| Compound | Symmetry | System | Method | Remark | Result |
|---|---|---|---|---|---|
| Cd3NbAu4 | P4/mmm | at the lattice parameters of Mg3NbAu4 | DFT (LDA) | - | electronic density of states near the Fermi level (within about 0.2 eV) 0.399 states/eV per atom |
| HfZrSi2 | P4/mmm | +2% uniaxial deformation along [100] | DFT (PBEsol) | - | electronic density of states near the Fermi level (within about 0.2 eV) 0.247 states/eV per atom; average electron speed at the Fermi level 3.813 10⁵ m/s; E(ε) − E(0) 2.138 meV per atom; uniaxial stress (tension positive) 1.436 GPa |
| NpOSe | P4/nmm | +1.6% uniaxial deformation along [100] | DFT (r2SCAN) | doubtful: the cells may be in different spin or electronic states, so their differences needn't come from the stated change | electronic density of states near the Fermi level (within about 0.2 eV) 0.880 states/eV per atom; spin polarization around the Fermi energy 98.55 %; largest single-site spin moment (m_max) 3.186 μ_B |
| Zn3Sb2 | C2/m | +2.4% biaxial strain in the (010) plane | DFT (LDA) | doubtful: the average over energy may be far from the value at the Fermi level itself, and can even change the other way | electronic density of states near the Fermi level (within about 0.2 eV) 0.029 states/eV per atom |